Simulation summary

| Crystal | Space group | Case | Method | Result |
|---|---|---|---|---|
| Li4AgCuP2 | R3m | - | DFT (PBEsol) | calculated Eg^dir 0.582 eV |
| rhombohedral Mg₅STe₄ | R3m, #160 | - | PET-MAD-S 1.6 (machine-learned potential) | formation energy from the elements -1.2 eV atom⁻¹ |
| Ga2NP | P3m1 | on the lattice of Al2NP | SCAN | electronic DOS in a window of about ±0.2 eV centered on the Fermi energy 0.065 states/eV per atom |
| tetragonal In₂PAs | P4̄m2, #115 | - | GFN1-xTB (tight binding) | average volume per atom 27 Å3/atom |
| cubic Mn₂LaCaO₆ | Fm3̄m, #225 | - | DFT (PBEsol) | formation energy from the elements -2.6 eV atom⁻¹ |
| triclinic FeMnLi₁₄O₉ | P1, #1 | - | PBE+U | magnetic moment per atom 0.4 μ_B/atom |
| monoclinic SnCoAg₂ | Pm, #6 | - | DFT (PBE) | magnetic moment per atom 0.4 μ_B/atom |
| Zr3Cu | Pm-3m | -1.5% uniaxial strain along [111] | DFT (r2SCAN) | electronic DOS in a window of about ±0.2 eV centered on the Fermi energy 1.208 states/eV per atom; ⟨vF⟩ 2.844 10⁵ m/s; E_strained − E_unstrained 0.894 meV atom⁻¹; uniaxial tensile stress (negative in compression) -0.996 GPa |